Computed values

1. bare monoclinic HfO2(-111), F atom (in F4Ta; bonded to Ta, and to Hf of the surface; F-Ta 2.13 Å, F-surface Hf 2.08 Å) of reacted TaF5 (split into F4Ta (on Hf and O) and F (on Hf)), coverage 0.76 per nm²: r2SCAN+rVV10 (remark: other products may be lower) z coordinate relative to the highest non-hydrogen atom of the slab without adsorbate 1.1 Å
2. a-SiO2 carrying 2.1 trimethylsilyloxy groups and 2.1 OH per square nanometre, Cl atom (bonded to Hf; Cl-Hf 2.40 Å; one of 2 alike) of intact adsorbed HfCl4, adsorbate coverage of 0.69 per nm²: r2SCAN+rVV10 (remark: one small patch, and a learned potential made the glass; the surface is metastable, as it has a lower form) z coordinate relative to the highest non-hydrogen atom of the slab without adsorbate -0.3 Å
3. clean β-Si3N4(0001) surface, F atom (bonded to Si of the surface; F-surface Si 1.59 Å; one of 3 alike) of reacted SF6 (split into F2S (on N) and 4 × F (on Si)), adsorbate coverage of 0.67 per nm²: r2SCAN+rVV10 (remark: the surface is metastable, as it has a lower form; other products may be lower) z coordinate relative to the highest non-hydrogen atom of the slab without adsorbate -0.4 Å